Calculated properties

## tetragonal AlGaO$_4$Po [I-4m2]
PET-MAD-S 1.6 (machine-learned potential) results
min. optical phonon freq. at Γ (imag. as negative): -77.77 cm-1

## tetragonal AlCa$_2$NaS$_4$ [I-42m]
HSE06 results
remark: doubtful: it relaxed to a cell whose proportions differ from the given one's by over 8%
min. optical phonon freq. at Γ (imag. as negative): 101.0 cm-1

## Pd3CuGa2 [P4/mmm]
MACE-MPA-0 (machine-learned potential) results
min. optical phonon freq. at Γ (imag. as negative): 59.36 cm-1

## tetragonal Au$_6$CaPd [I4/mmm]
r2SCAN results
min. optical phonon freq. at Γ (imag. as negative): 47.10 cm-1

## chalcopyrite BCuSe$_2$, +1% biaxial strain in the (001) plane
r2SCAN results
min. optical phonon freq. at Γ (imag. as negative): 75.91 cm-1
mean high-frequency relative permittivity: 8.804
zero-frequency electronic refractive index (directional average): 2.967

## triclinic Li$_2$S$_2$ScSe$_2$Tl [P1], -0.75% uniaxial strain along [010]
PBEsol results
min. optical phonon freq. at Γ (imag. as negative): 56.29 cm-1

## rhombohedral K$_2$O$_6$SnTe [R3]
PBEsol results
min. optical phonon freq. at Γ (imag. as negative): 129.2 cm-1
mean high-frequency relative permittivity: 3.259
zero-frequency electronic refractive index (directional average): 1.805
signed birefringence (n$_ε$ − n$_ω$): -0.194

## PH2F3 [Cmcm], at 1 GPa
PBEsol+D3 results
min. optical phonon freq. at Γ (imag. as negative): 10.82 cm-1

## monoclinic barium metaniobate [C2/m], -0.8% uniaxial strain along [001]
HSE06 results
min. optical phonon freq. at Γ (imag. as negative): 85.18 cm-1

## chalcopyrite silver gallium disulfide, -0.75% uniaxial strain along [001]
WC results
min. optical phonon freq. at Γ (imag. as negative): 21.64 cm-1

## 1T-tantalum disulphide, +2.4% biaxial strain in the (0001) plane, other dimensions held
r²SCAN+D3(BJ) results
min. optical phonon freq. at Γ (imag. as negative): 199.6 cm-1

## gray As [R-3m], -3% uniaxial strain along [11-20], other dimensions held
HSE06+D3(BJ) results
min. optical phonon freq. at Γ (imag. as negative): 188.3 cm-1

## rhombohedral Al$_2$B$_5$N$_6$P [R3m], -1.5% biaxial strain in the (0001) plane
r2SCAN results
min. optical phonon freq. at Γ (imag. as negative): 112.0 cm-1

## Sr4S3O [C2/m]
PET-MAD-S 1.6 (machine-learned potential) results
min. optical phonon freq. at Γ (imag. as negative): 37.19 cm-1

## rhombohedral Ni$_3$Si$_2$ [R-3m]
MACE-MPA-0 (machine-learned potential) results
min. optical phonon freq. at Γ (imag. as negative): 65.75 cm-1

## Ca5Te3SSe [Cm]
r2SCAN results
min. optical phonon freq. at Γ (imag. as negative): 65.53 cm-1

## monoclinic OP$_2$Zr$_2$ [C2/m]
PBEsol results
min. optical phonon freq. at Γ (imag. as negative): 103.4 cm-1

## rhombohedral BeCd$_2$S$_4$Zn [R3m], +1.2% uniaxial strain along [11-20]
r2SCAN results
min. optical phonon freq. at Γ (imag. as negative): 32.13 cm-1
mean high-frequency relative permittivity: 5.379
zero-frequency electronic refractive index (directional average): 2.319

## rhombohedral Ge$_3$Si$_{11}$ [R3m], +2.4% uniaxial strain along [1-100], other dimensions held
r2SCAN results
min. optical phonon freq. at Γ (imag. as negative): 55.92 cm-1

## trigonal BaCdCu$_2$P$_2$ [P-3m1], on the lattice of BaMgCu2P2
HSE06 results
min. optical phonon freq. at Γ (imag. as negative): 85.20 cm-1

## tetragonal CdK$_2$SiTe$_4$ [I-42m]
WC results
min. optical phonon freq. at Γ (imag. as negative): 42.12 cm-1

## rhombohedral MnOSc$_2$ [R3m]
HSE06 results
min. optical phonon freq. at Γ (imag. as negative): 121.3 cm-1

## tetragonal CuGaI$_4$ [I-4], at 1.5 GPa
HSE06 results
min. optical phonon freq. at Γ (imag. as negative): 43.50 cm-1

## orthorhombic Al$_4$AsBi$_3$ [Pmm2]
PBEsol results
min. optical phonon freq. at Γ (imag. as negative): 36.52 cm-1